Calculated properties

Hf5ZrN6 (space group P2/m), +0.5% [010] uniaxial strain by r²SCAN → density of states within about 0.4 eV of the Fermi energy 0.292 states/eV per atom, E_strained − E_unstrained 0.308 meV atom⁻¹, uniaxial stress (tension positive) 1.833 GPa